DFT results

Calculations on Nb3In in P4/mmm with LAK (remark: doubtful) yield an average DOS within approximately ±0.2 eV of the Fermi level of 0.582 states/eV per atom and a ⟨vF⟩ of 3.217 10⁵ m/s.
Calculations on VTaRh6 in P4/mmm with PET-MAD-S 1.6 (machine-learned potential) (remark: without LO-TO splitting) yield a highest phonon wavenumber at q = 0 (without LO–TO splitting) of 243 cm^-1.
Calculations on Al3GaN2AsSb in Pmm2 with HSE06 yield a formation energy per atom of -0.46 eV atom⁻¹.
Calculations on SrIn5 in P6/mmm with LDA (remark: without LO-TO splitting) yield a highest phonon wavenumber at q = 0 (without LO–TO splitting) of 139 cm^-1.
Calculations on Mg3Zn3S2Te3Se in Cm (uniaxial [010] strain of +2%) with PBEsol yield a lowest zone-center optical phonon frequency (negative if imaginary) of 35.94 cm^-1, a mean high-frequency relative permittivity of 6.423 and a n∞ (orientational average) of 2.534.
With LDA, we obtain for MgZnAl in Cmcm an average DOS within approximately ±0.2 eV of the Fermi level of 0.340 states/eV per atom.
Calculations on AgAlSeTe in I212121 with PBEsol yield a formation energy per atom of -0.42 eV atom⁻¹.
With HISS, we obtain for L12-ordered Pt3Ni (remark: doubtful) a cell volume per atom of 14.3 Å^3/atom.
Calculations on Sc3ZrSn2 in P-4m2 with PBEsol (remark: without LO-TO splitting) yield a highest phonon wavenumber at q = 0 (without LO–TO splitting) of 253 cm^-1.
Calculations on NaMgVO4 in Cmcm with PET-OMAD-S (machine-learned potential) yield a cell volume per atom of 11.9 Å^3/atom.
With vdW-DF2, we obtain for AuAl in P63/mmc a formation energy per atom of -0.42 eV atom⁻¹. In the lab, AuAl (phase not stated) shows a formation enthalpy of -77.4 kJ/mol (assumed ordered).
With MS-B86bl, we obtain for Hf2In2N in R-3m (at 8 GPa) a calculated E_gap of 0.00 eV.
Calculations on Sr6Bi3IBr2 in C2/m with HSE06 yield a cell volume per atom of 39.5 Å^3/atom.
Calculations on HfV2C2 in R-3m with PBEsol yield a formation energy per atom of -0.61 eV atom⁻¹.
Calculations on Y2In2AlN5 in R-3m (under +1.5% shear between [0001] and [11-20]) with r2SCAN+D3(BJ) yield a calculated E_gap of 1.84 eV.
With LDA+SOC, we obtain for ZB InP (biaxial ε∥ = -1%, (110) plane) a strain energy Es of 2.103 meV per atom and an average of the two in-plane principal stresses (tension taken as positive) of -1.376 GPa.